Computed values

r2SCAN+rVV10 gives a (100)-oriented Al6Co surface in Cmcm (spin-paired calculation) a work function of 4.28 eV.
DD-r2SCANH predicts that Al2S3 in R-3c has a DD-r²SCANH direct–fundamental gap difference Eg,dir − Eg of 0.32 eV.